DFT results

Compound & Space group & Case & Method & Remark & Result \\
\hline
step in which adsorbed CH₂CH(CH₂)O and adsorbed O react to give adsorbed CH₂CH(CH)O and adsorbed OH on Rh(100) & - & - & harmonic transition-state theory on rev-vdW-DF2 & this method missed its lab check on barriers & base-10 logarithm of the per-site forward rate constant in s⁻¹ at 200 °C and unit coverages 2.3; base-10 logarithm of the per-site forward rate constant in s⁻¹ at 300 °C and unit coverages 4.1; base-10 logarithm of the per-site forward rate constant in s⁻¹ at 400 °C and unit coverages 5.4; log10(k_rev/s⁻¹) at 300 °C, per site at unit coverages 5.1 \\
hydroxylated (101) face of α-cristobalite SiO₂ with 4.9 OH nm⁻² present as single silanols & - & band of the skeletal bend at CH bonded to two C and Hf (mixed with the bend of CH bonded to two C and Hf; skeletal bend at Hf bonded to five C and three O; the higher in wavenumber of 2 such; 2 modes per cell) at the reacting site before the step O-Hf(C5H5)(OH)2* + H2O → O-Hf(OH)3* + CpH (earlier: HfCp(NMe2)3 binds at O-H and loses NMe2 as HNMe2, then H2O replaces the grafted group's NMe2 with OH, releasing HNMe2 (twice)), slab model with a cell area of 1.6 nm² & DFT (PBEsol) & such values missed their lab check in r2SCAN+rVV10 & harmonic freq. (intensity-weighted avg.) 829 cm-1 \\
SiHMe3 adsorbed on Si(111), with one CH3 on each top Si atom & - & coverage 0.87 per nm², intact & r2SCAN+rVV10 & - & q_ads (Bader, net) 0.00 e; adsorption-induced change in vacuum level, ΔE_vac 0.18 eV \\
glassy Na₂Si₂O₅ & - & reaction Na-O + HF → Na-F + H-O of one molecule with one Na-O bond, for cleavage of one typical Na–O bond of length 2.23 Å, Na center bound to 5 O, departing O bound to 1 Si and 3 Na, angles at O of 97°, 97° and 134° to the bond & r2SCAN+rVV10 & this method missed its lab check on reaction energies; a learned potential made the glass; other bonds change too; the search is unsure in glasses with a metal; the molecule falls apart with no barrier; the attacked bond doesn't fully break & Gibbs free energy of reaction at 25 °C with each gas at 1 bar -0.54 eV; Gibbs free energy of reaction at 400 °C with each gas at 1 bar 0.04 eV; Gibbs free energy of reaction at 900 °C with each gas at 1 bar 0.80 eV \\
AlI3 adsorbed on Al/Sc-terminated Al3Sc(111) precovered with 5.2 I per nm² & - & 1.16 nm² cell & rev-vdW-DF2 & an adsorbed state may be short-lived & nearest-neighbour distance from adsorbate Al to surface Al 2.77 angstrom; minimum adsorbate–surface Al–Sc distance 3.36 angstrom; minimum adsorbate–surface I–Al distance 2.78 angstrom; minimum adsorbate–surface I–Sc distance 3.08 angstrom; r_max(Al–I), adsorbate-internal bonds 2.78 angstrom \\
subsurface interstitial Cl under the Si-terminated TaSi2(10-12) surface & - & 1.0 Cl atoms/nm², most stable site 2.15 to 4.3 Å deep & r2SCAN+rVV10 on rescaled rev-vdW-DF2 geometries & the same calculation in rev-vdW-DF2 missed its lab check on pure metals; metastable, as a structure with a displaced host atom lies over 1 eV lower & Cl absorption energy relative to gas-phase HCl − ½ H₂ (negative = exothermic) 7.28 eV \\
Co transport along the coincidence interface of Cu(111) with β-Si₃N₄(0001) & - & periodic interface cell with 9:1 surface cells, 0° between the lattices, Si₃N₄ strain -0.3% × -0.3% & DFT (PBEsol) & the same calculation in r2SCAN missed its lab check; an idealized interface & activation energy for diffusion along [-101] (including any defect formation energy) 2.42 eV; activation energy for diffusion along [1-21] (including any defect formation energy) 2.42 eV; activation energy in the easiest direction minus the bulk value 0.06 eV; Qgb,min − Q_bulk + E_seg -0.39 eV \\
polar orthorhombic (Pca21) Hf0.5Zr0.5O2 with Si on 6.25% of the cation sites and Ce on 6.25% of the cation sites & - & stress-free, one quasi-random Hf14Zr14Si2Ce2O64 cell & DFT (PBEsol) & not checked against measurements & mean optical dielectric constant 5.38 \\
Hf1 O4 Si1 & I4₁/amd, no. 141 & substitutional vanadium on the hafnium site, spin-polarized, total moment 1 μB at charge state 0 and 2 μB at charge state -1 & DFT (r2SCAN) & such values missed their lab check & lattice relaxation energy in charge state 0, starting from the relaxed structure of charge state -1 1.03 eV; Huang–Rhys factor on the q = 0 potential energy surface, starting from the q = -1 structure 22; effective phonon energy ħΩ in charge state 0, along the 0/-1 configuration coordinate 38 meV; lattice relaxation energy in charge state -1, starting from the relaxed structure of charge state 0 1.21 eV; Huang–Rhys factor on the q = -1 potential energy surface, starting from the q = 0 structure 30; effective phonon energy ħΩ in charge state -1, along the 0/-1 configuration coordinate 34 meV \\
h-BN & P6₃/mmc, no. 194 & C_{B}–Si_{B} center, at the measured lattice, charge +1, spin 1/2, about C1 symmetry, nucleus: Si with 3 N at 1.68 to 1.74 Å, part of the defect and with the most spin & DD-PBE0 on HSE06 geometries & the isotropic part lacks core polarization & isotropic part of the ²⁹Si hyperfine tensor -918 MHz; A_dip(²⁹Si) (A∥ = A_iso + 2A_dip) -62.0 MHz \\
H loss from Ni(CH₂CHCH₂)₂* to give Ni(CH₂CHCH₂)(CH₂CCH₂)* and H* on the Si-terminated (111) facet of NiSi₂ already carrying 15.6 Ni adatoms per nm² & - & periodic surface cell of 1.15 square nanometres & harmonic transition-state theory on optB88-vdW//rev-vdW-DF2 & the same calculation in rev-vdW-DF2 missed its lab check on clean surfaces' barriers; may be too fast, as any rise to the separated fragments isn't counted & log10 of the reaction probability per incident gas molecule at 300 °C 0.0 \\
substitutional Cl at the O site in low-density amorphous InGaZnO₄ (ρ = 5.53 g/cm³) & - & where the removed O had bonds to Zn (2.07 and 2.17 Å) and In (2.09 and 2.15 Å) & DFT (r2SCAN) & a learned potential made the glass; not checked against measurements; one site in one model; includes a lasting rearrangement of the glass & Fermi level, counted upwards from the conduction band minimum, at which the ion takes two electrons and parts into a neutral O vacancy and a distant ion (charge +1) 0.58 eV \\
amorphous indium gallium zinc oxide (In:Ga:Zn = 1:3:2 in atomic ratio) with interstitial hydrogen & - & EF = E_CBM, μ = ½E(H₂) & hybrid DFT (HSE06) & a learned potential made the glass; the activation energy is too high, to judge by measurements & sample-to-sample σ of the lowest-site formation energy plus long-range migration barrier, q = +1 0.05 eV \\
amorphous In-Ga oxide (In:Ga = 3:1) & - & O atom (bonded to 2 In and 2 Ga; 3.93 Å from the defect) at an O vacancy (charge 0; the missing O was bonded to 4 In; nearest metals In at 1.8 Å, In at 2.0 Å, In at 2.4 Å, In at 2.6 Å and In at 3.3 Å) & LAK on r2SCAN geometries & such values missed their lab check; a learned potential made the glass; it may ionize in a larger cell & C_Q(¹⁷O) 3.06 MHz \\
Cu & Fm-3m, no. 225 & Ta_Cu–Ta_Cu defect pair, 108-site cell, d_pair = 3.57 Å, site-to-site distance 3.57 Å, 4 host neighbors in common & RPBE on rescaled r2SCAN geometries & the same calculation in r2SCAN missed its lab check on indium's pairs in Cu and Ag; the interaction reaches far, so further shells and periodic images may matter & pair binding energy (positive when binding is favorable) 0.138 eV \\
Hf & P6₃/mmc, no. 194 & chromium diffusion by exchange with a vacancy, replacing hafnium, with a hafnium-site vacancy as its partner & RPBE on r2SCAN geometries & the same calculation in r2SCAN missed its lab check on differences between solutes & activation energy for diffusion including vacancy formation, thermal equilibrium vacancies 3.01 eV; activation energy of diffusion at a fixed vacancy concentration 0.77 eV \\
glassy GeSe₂ & - & one N2 molecule & rev-vdW-DF2 on r2SCAN+rVV10 geometries & not checked against measurements; a learned potential made the glass; in some cells counted from a lower form of the glass, or the top is approximate, as no saddle converged & median diffusion activation energy ED (5 cells, maximum along the most favourable pathway through the glass, measured from the most stable site) 0.83 eV \\
amorphous oxide of In and Ga in the atomic ratio 2:1 & - & Ga atom (neighbours O at 1.95, 1.95, 1.97, 1.97 and 2.08 Å; H at 1.74 Å; nearest metal In at 2.78 Å; 1.74 Å from the defect) at an O vacancy holding one H (charge -1; as H on metal; the missing O was bonded to 2 In and 1 Ga; nearest metals Ga at 1.8 Å, In at 2.0 Å, In at 2.4 Å, In at 3.4 Å and In at 3.5 Å) & HSE06 ΔSCF on r2SCAN geometries & not checked against measurements; a learned potential made the glass; it may ionize in a larger cell; metals trap two of the electrons, and in HSE06 such forms are almost never as stable as charge +1; includes a lasting rearrangement of the glass; without the cell's charged background, about 0.2 eV higher per unit of positive charge & Ga 2p core-level binding energy shift relative to the Ga average in the defect-free film -0.31 eV \\
dissociation of adsorbed CH₃C(CH₃)NCCH₃ into adsorbed CH₃C(CH₃)N and CH₃C on the Al-terminated NiAl(100) surface & - & - & optB88-vdW//rev-vdW-DF2 & not checked against measurements & ΔEr (each adsorbed species calculated separately) -0.99 eV \\
m-HfO₂(-111) fluorinated to 18.3 F atoms/nm² & - & recoil ejection of HfF5 from the surface, collective outward surface-normal recoil of 11.4 eV on HfF₅ with its co-shared ligands, 3 Hf-O and 7 F-Hf substrate bonds, Hf 1.78 Å below the highest atom, 1.31 nm² cell, 0 K, one trajectory, ejecta = kicked atoms and ligands that came along, less those that separated & r2SCAN molecular dynamics & may be off, as the trajectory didn't conserve energy well & departing fragment's kinetic energy normal to the surface at 312.92 fs 0.39 eV; departing fragment's kinetic energy normal to the surface at 399.1 fs 0.54 eV; departing fragment's kinetic energy normal to the surface at 477.1 fs 0.51 eV; departing fragment's kinetic energy normal to the surface at 558.1 fs 0.50 eV \\
W & Im-3m, no. 229 & random distribution of Ir on the W sublattice, defect-to-lattice-site ratio 12.0:100 & r2SCAN on PBEsol geometries & - & approximate relative contribution of tungsten to the PDOS at EF 81 %; approximate relative contribution of iridium to the PDOS at EF 19 % \\
zb-GaN:Be,Ti with Be on 16.7% and Ti on 16.7% of cation sites & - & fully relaxed, single Ga₃₂Be₈Ti₈N₄₈ SQS & DFT (r2SCAN) & not checked against measurements & cell parameter a 4.435 angstrom \\
Zr on Mo's site beside O on S's site in free-standing monolayer 2H-MoS₂ & - & - & r2SCAN+rVV10 & - & ground-state charge for electron chemical potential at midgap -1 e \\
gaseous MoCl3(NCMe)2⁻ & - & quintet, in loosely held pieces, anion of: bis(acetonitrile)trichloromolybdenum & r2SCAN-D4//ωB97X-D3(BJ) & a ground state's spin is unsure & E(triplet) − E(quintet) -0.10 eV \\
hydroxylated anatase TiO2(001), with 4.7 terminal OH per nm² & - & C atom (in CHO2; bonded to H and 2 O) of the adsorbed product of the step OH* + HCOOH → O2CH* + H2O, coverage 0.78 per nm² & r2SCAN ΔSCF on r2SCAN+rVV10 geometries & not checked against measurements; the real surface's full reconstruction is left out; the product may have lower forms; less sure, as electrons probably drifted into a level that the hole pulls down & ΔBE(C 1s) vs. C bonded to H and 2 O in HCOOH(g) -1.03 eV; ΔEFS(C 1s) relative to C bonded to H and 2 O in gaseous HCOOH -2.26 eV \\
non-crystalline In₂O₃ & - & O atom (neighbours In at 2.15 Å (which has 6 O), In at 2.17 Å (4 O), In at 2.18 Å (6 O), In at 2.24 Å (5 O); 2.6 Å from the defect) at an O vacancy with one H 2.1 Å away (charge -1; as H on metal; the missing O was bonded to 3 In; the metals nearest to the vacant site are In at 1.6 Å, In at 1.8 Å, In at 2.1 Å, In at 3.6 Å and In at 3.8 Å) & LAK ΔSCF on r2SCAN geometries & not checked against measurements; a learned potential made the glass; it may ionize in a larger cell; metals trap two of the electrons, and in HSE06 such forms are almost never as stable as charge +1; without the cell's charged background, about 0.2 eV higher per unit of positive charge & O 1s core-level binding energy shift relative to the O average in the defect-free film 0.44 eV \\
OH⁻-mediated In–As bond scission in the InAs model cluster In(OH)₂(H₂O)-AsH₂ in water & - & hydrolysis reaction, 2 additional explicit waters, etchant concentration 1 mol/L & ωB97M-V/C-PCM//B3LYP-D4 & this method missed its lab check; the change with temperature is unreliable; the metal has fewer neighbors than in many solids, so may react far more easily than its film; the metal may hold too few waters; ωB97M-V's barriers on metals are below measured ones & per-bond log10 TST rate (rate in s⁻¹) for 1 M etchant at T = 80 °C -3.4 \\
amorphous In-Ga-Zn oxide (In:Ga:Zn = 5:1:6) & - & O atom (bonded to 1 In, 1 Ga and 2 Zn at 1.90 to 2.18 Å), defect-free, quenched sample 5 & LAK on r2SCAN geometries & such values missed their lab check; a learned potential made the glass & C_Q(¹⁷O) 2.51 MHz \\
m-Hf₀.₅Zr₀.₅O₂ in P21/c with Se replacing anions on 1.56% of anion sites & - & fully relaxed, single Hf₁₆Zr₁₆O₆₃Se SQS & HSE06 on r2SCAN+rVV10 geometries & not checked against measurements & HOMO energy relative to the polar Pca2_1 phase, anion-aligned 0.17 eV; CBM position referenced to the CBM of the polar Pca21 phase, using anion alignment -0.07 eV \\
an extra Ag atom in amorphous Ga2O3 & - & charge +1, mean over cells & PBEsol on r2SCAN geometries & not checked against measurements; a learned potential made the glass; a lower path may be missing & effective migration barrier over 10 Å, measured from the lowest site 2.31 eV \\
amorphous oxide of In and Ga in the atomic ratio 1:2 & - & Ga atom (with a share of the trapped electrons; neighbours O at 1.86, 1.91 and 2.28 Å; H at 1.79 Å; nearest metal Ga at 2.47 Å; 1.38 Å from the defect) at an O vacancy holding one H (charge -1; as H on metal; the missing O was bonded to 2 Ga; nearest metals Ga at 1.4 Å, Ga at 1.7 Å, Ga at 2.6 Å, In at 2.9 Å and In at 3.5 Å) & HSE06 ΔSCF on r2SCAN geometries & not checked against measurements; a learned potential made the glass; metals trap two of the electrons, and in HSE06 such forms are almost never as stable as charge +1; without the cell's charged background, about 0.2 eV higher per unit of positive charge & Ga 2p core-level binding energy shift relative to the Ga average in the defect-free film -0.61 eV \\
HfC & Fm-3m & Pd migration by the vacancy mechanism, on Hf's site, paired with a vacancy of Hf & RPBE on r2SCAN geometries & not checked against measurements; a lower path may be missing; activation energies built on it missed their lab check & migration energy for three-dimensional diffusion 5.42 eV; maximum saddle-point energy of the dopant-moving jumps, with the lowest dopant–vacancy pair as zero 3.70 eV \\